aminated monoclinic HfO2(001) slab with 3.8 NH2 and 3.8 OH per nm², both in bridge sites, C atom (in CHO2; bonded to H and 2 O) of reacted HCOOH (split into CHO2 (on Hf) and H (on N)), θ = 0.95 nm⁻²; r²SCAN on r²SCAN+rVV10 geometries (remark: the surface is metastable, as it has a lower form; other products may be lower); ground-state Bader charge of C 1.70 e
β-Si3N4, vacancy–titanium complex (V_N–Ti_Si), lowest-energy structure taken separately for each charge; DFT-r2SCAN (remark: not checked against measurements); transition level ε(0/-1) measured from the VBM 2.28 eV; dε(0/-1)/dP, referenced to the VBM 12 meV/GPa; d[E_C − ε(0/-1)]/dP 3 meV/GPa
orthorhombic MgZnO2 (Pmc2₁) doped with Ce at 3.12% of the Mg sites, i.e. 6.6×10²⁰ Ce per cm³, ordered alloy supercell, periodic charge-neutral doping, pristine r2SCAN lattice constants, SOC not included; TASK on r²SCAN geometries (remark: not checked against measurements); v_doped/v_undoped (band velocity at the Fermi surface, supercell folding corrected) 0.92; Bloch character of the unfolded band at the Fermi energy 84 %; Ce character of the band at the Fermi surface 15 %; projection of the pristine host band onto the atom the dopant replaces, at the Fermi surface 0.3 %
silicon vacancy close to the Si(001)/HfO2 interface, 8.5 Å into the Si from interface 2, the lower (001) face of Si against HfO2, at a site bonded to 4 Si; DFT-r2SCAN (remark: one site in one model; one charge is only metastable; a nearby site is lower; a lower state of another sort isn't counted; the same calculation in HSE06 missed its lab check); thermodynamic transition level ε(+2/+1) relative to the Si valence band maximum -0.37 eV; thermodynamic transition level ε(-1/-2) relative to the Si valence band maximum 0.83 eV
silyl-transfer reaction Nb(CH3)3Cl2 + Si2H6 → Nb(SiH3)(CH3)2Cl2 + SiH3CH3 in the gas phase; ωB97M-V//ωB97X-D3(BJ) (remark: not checked against measurements); enthalpy of activation at 298 K (singlet pathway, from separated reactants) 125.9 kJ mol⁻¹
gas-phase reaction GeCl4 + HN(CH3)2 → GeCl3N(CH3)2 + HCl; ωB97X-D3(BJ); length of the reacting Ge–Cl bond in the first reactant 2.11 angstrom; MBO(Ge–Cl) for the reacting bond in the first reactant 1.12; Hirshfeld charge q_Ge in reactant 1 0.42 e; length of the reacting H–N bond in the second reactant 1.01 angstrom; Mayer bond order of the second reactant's reacting hydrogen–nitrogen bond 0.98
gallium vacancy in the vicinity of the interface between a pseudomorphic In0.5Ga0.5As layer and InP(001), 8.1 Å from the interface 1 plane, in In0.5Ga0.5As, coordinated to 4 As; TASK (remark: one site in one model; a metastable level in HSE06; a broken-symmetry spin state; the same calculation in HSE06 missed its lab check); E(-1/-2) − E_V, with E_V of In0.5Ga0.5As 0.15 eV
gaseous TaCl5(NCMe), name: (acetonitrile)pentachlorotantalum; r²SCAN-D4//ωB97X-D3(BJ) (remark: not checked against measurements; the ion may have a lower form); electron affinity (adiabatic) 1.98 eV
amorphous ternary oxide containing indium and zinc in a mole ratio of 1 to 2, Zn atom (bonded to 3 O at 1.89 to 1.91 Å), pristine, quenched model 4; HSE06 on r²SCAN geometries (remark: such values missed their lab check; a learned potential made the glass); ⁶⁷Zn NQCC (C_Q) 52.9 MHz
hexagonal V2AlC in P63/mmc, interstitial tantalum diffusion; optB86b-vdW on r²SCAN geometries (remark: not checked against measurements); barrier to migration parallel to the (001) plane 1.63 eV; E_m (3D), upper bound 5.20 eV; formation energy of the highest transition state for Ta migration, referenced to bulk Ta 5.64 eV
bulk crystalline CaO in Fm-3m, etch reaction CaO(s) + 2 Htfac(g) → Ca(tfac)2(g) + H2O(g) (tfac = trifluoroacetylacetonate); HSE06-D3(BJ)//r²SCAN+rVV10 (remark: only r2SCAN+rVV10 has a lab check's verdict); net reaction energy per atom removed 0.20 eV
aqueous-phase [Pt(C2H3O2)2(H2O)2], square planar, singlet, ligand bound by 2 carboxyl O; ligand, in any protonation state: acetate; B3LYP-D4/C-PCM with 12 explicit outer waters; average distance from platinum to the coordinated carboxyl oxygen 2.027 angstrom; mean Pt–O(water) bond distance 2.046 angstrom; no. of H-bonds donated to outer H₂O 2; number of solute–outer water hydrogen bonds with the solute as acceptor 4
gas-phase reaction Ta(CH3)3Cl2 + CH3OH → Ta(CH3O)(CH3)3Cl + HCl; ωB97X-D3(BJ); entropy of the singlet transition state relative to the separated reactants at 298 K and 1 bar -160.8 J/(mol K); zero-point energy of the singlet transition state relative to the separated reactants -6.2 kJ mol⁻¹
amorphous In-Ga-Zn-O (In:Ga:Zn = 3:2:1), O atom (bonded to 2 In and 1 Ga; 2.63 Å from the defect) at an O vacancy with two H 2.1 and 4.1 Å away (charge +2; as one H on metal and a hydroxyl; the missing O was bonded to 1 In and 2 Ga; the metals nearest to the vacant site are Ga at 2.4 Å, In at 2.5 Å, Ga at 2.6 Å, In at 3.2 Å and In at 3.3 Å); HSE06 on r²SCAN geometries (remark: such values missed their lab check; a learned potential made the glass); electric quadrupole coupling constant C_Q of the O-17 nucleus 5.65 MHz
Ti2CN in I41/amd, Mn migration by the vacancy mechanism, an ordered alloy, on Ti's site, paired with a vacancy of Ti; DFT-r2SCAN; net atomic charge of Mn from Bader analysis, lowest-energy state 1.39 e; local magnetic moment on Mn in the most stable configuration 2.58 Bohr magnetons; defect relaxation volume in the ground state -3.6 Å³; d_min(Mn-C) in the lowest-energy configuration 1.98 angstrom; d_min(Mn-N) in the lowest-energy configuration 2.10 angstrom
non-crystalline InGaZnO4 carrying 6.9 OH per nm² of surface, surface Ga atom (bonded to 4 O, and to O of the adsorbate; 2.3 Å below the adsorbate-free surface's top heavy atom) beside the adsorbed product of the step O-SnMe(NMe2)2* + H2O → O-SnMe(NMe2)(OH)* + HNMe2 (earlier: SnMe(NMe2)3 binds at O-H and loses NMe2 as HNMe2), θ = 0.86 nm⁻²; HSE06 ΔSCF on r²SCAN+rVV10 geometries (remark: its lab check passed, but had no case like this; one small patch, and a learned potential made the glass; the surface is metastable, as it has a lower form; its calibration, in a metal, may not carry over; the product may have lower forms); Ga 2p3/2 binding energy (referenced to the vacuum level of the adsorbate-free surface, calibrated to one measured line) 1122.40 eV
bare GaN(10-10) slab with one Mg replacing the nearest like top-layer atom that is not bonded to the active site, reaction NH3(g) → NH2* + H* (dissociative adsorption; NH2 goes to the Ga atom and H to the N atom) at two bonded surface atoms (bare Ga and bare N), periodic surface cell, 1.32 nm²; r²SCAN+rVV10; TS distance between the N and Ga atoms that become bonded 2.00 angstrom; TS distance between the H and N atoms that become bonded 1.39 angstrom; d(N–H) at the TS (bond cleaved) 1.27 angstrom; lower bound on ν‡ (imaginary mode, absolute value) 1355 cm⁻¹
near-interface oxygen vacancy in a-ZrO2/a-SiO2, 0.3 Å from interface 2 in a-SiO2, coordinated by 1 Si and 2 Zr; TASK (remark: one site in one model; includes a wider rearrangement of the stack; the same calculation in HSE06 missed its lab check); effective Hubbard correlation energy U of the defect at charge +1 -2.34 eV
pristine Mo(110), band of the up-and-down vibration of H bonded to three Mo (mixed with the in-plane vibration of H bonded to three Mo; one mode per cell) at the reacting site before the step Me* + H* → CH4 (earlier: CH4 dissociates at a bond to H), supercell cross-section 1.1 nm²; DFT-PBEsol (remark: such values missed their lab check in r2SCAN+rVV10); harm. freq. 1130 cm⁻¹
YF3(010), ligand transfer F* + TiCl4 → Cl* + TiFCl3, which hands Cl to a top Y atom (originally bonded to 8 F), 1.66 nm² cell; rev-vdW-DF2//r²SCAN+rVV10 (remark: not checked against measurements); adsorption energy before reaction (negative if bound) -0.73 eV; reaction energy from the separated reactants to the separated products -0.04 eV; ΔE from separated reactants to adsorbed products, prior to desorption -0.82 eV; E_des(product) 0.77 eV
Si–F bond-breaking reaction in the aqueous acid hydrolysis of Si(OH)3-F by H3O⁺, with 6 extra explicit water molecules and 1 M etchant, via an associative route; r²SCAN-D4/SMD//B3LYP-D4 (remark: this method missed its lab check; the change with temperature is unreliable; probably too high, as the hydronium must stay beside the bond); log10 of the pseudo-first-order Eyring rate constant per bond in s⁻¹ at 80 °C and 1 mol/L etchant 1.4; log10 of the pseudo-first-order Eyring rate constant per bond in s⁻¹ at 160 °C and 1 mol/L etchant 1.4
amorphous ternary oxide containing indium and zinc in a mole ratio of 1 to 1, O atom (bonded to 3 In and 1 Zn; to 3 In without the defect; 3.53 Å from the defect) at an O vacancy (charge 0; the missing O was bonded to 2 In and 2 Zn; nearest metals Zn at 1.7 Å, In at 1.8 Å, In at 2.1 Å, Zn at 2.3 Å and Zn at 3.0 Å); DFT-r2SCAN (remark: such values missed their lab check; a learned potential made the glass); electric quadrupole coupling constant C_Q of the O-17 nucleus -1.73 MHz; asymmetry parameter of the nuclear quadrupole interaction 0.81
amorphous ternary oxide containing indium and gallium in a mole ratio of 1 to 2, O atom (bonded to 1 In and 2 Ga; to 2 In and 2 Ga without the defect; 2.40 Å from the defect) at interstitial H (charge -1; as H on metal; nearest metals In at 1.7 Å, In at 2.3 Å, Ga at 3.0 Å, In at 3.1 Å and Ga at 3.1 Å); LAK on r²SCAN geometries (remark: such values missed their lab check; a learned potential made the glass; usually not the lowest form at this charge); electric quadrupole coupling constant C_Q of the O-17 nucleus -3.21 MHz
ZnO, nitrogen–copper complex (N_O–Cu_Zn), charge +3, spin 1/2, about Cs symmetry, nucleus: O with 4 Zn at 1.89 to 1.99 Å, 4.05 Å from the atom with the most spin; DD-PBE0 on HSE06 geometries (remark: may be spin-contaminated); a_iso(¹⁷O) -1.78 MHz; anisotropic ¹⁷O hyperfine coupling constant b (A∥ = a + 2b) -0.85 MHz; ¹⁷O nuclear quadrupole coupling e²Qq/h -1.12 MHz; site spin magnetisation (Voronoi-cell integration) 0.004 electrons
an N vacancy near the interface of SiO2 on the polar faces of Al0.25Ga0.75N, 5.9 Å into the Al0.25Ga0.75N from interface 2, the N face, (000-1), of Al0.25Ga0.75N against SiO2, total charge +2, reaction: H in the N vacancy → the vacancy + H on a nearby anion; HSE06 + transition-state theory with a kT/h prefactor (remark: one path at one site in one model; not checked against measurements); base-10 logarithm of the zero-point-corrected forward rate in s⁻¹ at 125 °C -17.3; base-10 logarithm of the zero-point-corrected forward rate in s⁻¹ at 400 °C -4.7
step in which adsorbed Al(CH3)2Cl2 and adsorbed RuCl(CO)3 react to give adsorbed Ru(CH3)Cl(CO)3 and adsorbed Al(CH3)Cl2 on Al/Ru-terminated RuAl(110); harmonic transition-state theory on RPBE//rev-vdW-DF2 (remark: a bond is so stretched that an adsorbate may be little more than its pieces; the barrier may be far too high, as the path may not begin at the reactant's lowest pose; the path may not begin at the reactant's pose); log10 of the forward rate coefficient in s⁻¹ per surface site at 200 °C, for unit coverages of the reactants -6.2; log10 of the forward rate coefficient in s⁻¹ per surface site at 300 °C, for unit coverages of the reactants -2.7; log10 of the forward rate coefficient in s⁻¹ per surface site at 400 °C, for unit coverages of the reactants -0.2
clean CoSi2(111) with the surface stacking sequence Si/Co/Si, surface Co atom (bonded to 7 Si, and to In of the adsorbate; 0.6 Å below the adsorbate-free surface's top heavy atom; one of 3 alike) beside reacted InMe3 (split into CH3In (on Co and Si), CH3 (on Co and Si) and CH3 (on Si)), θ = 0.91 nm⁻²; RPBE ΔSCF on r²SCAN+rVV10 geometries (remark: its lab check passed, but had no case like this; its calibration, in a metal, may not carry over; other products may be lower); Co 2p3/2 BE (vs. E_F, one-point calibration to experiment) 778.38 eV
orthorhombic Ni2Si in Pnma, vacancy-assisted cadmium migration, at a Ni lattice site with a paired Ni vacancy, cell axes ordered b < a < c; optB86b-vdW on r²SCAN geometries (remark: the same calculation in r2SCAN missed its lab check); E_a for diffusion at constant c_v 1.00 eV
hydroxylated m-ZrO2(-111) slab with 4.5 bridge-bonded OH per nm² of surface, surface Zr atom (bonded to 6 O, and to Cl of the adsorbate; 1.7 Å below the adsorbate-free surface's top heavy atom; one of 2 alike) beside intact adsorbed Si(nPr)Cl3, θ = 0.75 nm⁻²; r²SCAN ΔSCF on r²SCAN+rVV10 geometries (remark: its lab check passed, but had no case like this; partly dissociated, with a bond stretched by over 18%; its calibration, in a metal, may not carry over; at best metastable, as a reacted form is lower; a bond of the surface opens; less sure for a transition metal in a compound); Zr 3d5/2 binding energy (referenced to the vacuum level of the adsorbate-free surface, calibrated to one measured line) 186.32 eV
hydroxylated rutile SnO2(110) with terminal OH groups at 4.7 per nm² and bridging OH groups at 4.7 per nm², surface O atom (bonded to 2 Sn, and to In of the adsorbate; 0.7 Å below the adsorbate-free surface's top heavy atom) beside the adsorbed product of the step O-InMe2* + H2O → O-InMe(OH)* + CH4 (earlier: InMe3 binds at O-H and loses Me as CH4), θ = 0.78 nm⁻²; r²SCAN+rVV10 (remark: the product may have lower forms); O–Sn bond length 2.06 angstrom; O–In bond length to the adsorbate 2.10 angstrom
Pt2Al3 in P-3m1, free-standing 1.9 nm thick (10-10) film, 16 atomic layers, both faces Al-terminated; RPBE on rescaled r²SCAN geometries; density of states at the Fermi level 0.176 states/(eV atom)
α-Al2O3 in R-3c, technetium substituting for aluminum, lowest-energy structure taken separately for each charge; DFT-HSE06 (remark: the supercell may bias an open shell's anisotropy; not checked against measurements); formation energy sensitivity to equibiaxial tensile strain in the (001) plane for the defect with charge 0, ∂E_form/∂ε -190 meV/%; strain derivative of the defect formation energy for uniaxial stress along [100] (tensile strain positive), charge state 0, minimum over defect orientations -73 meV/%; maximum ∂E_form/∂ε over orientations, uniaxial tension along [100] with lateral relaxation, charge state 0 -56 meV/%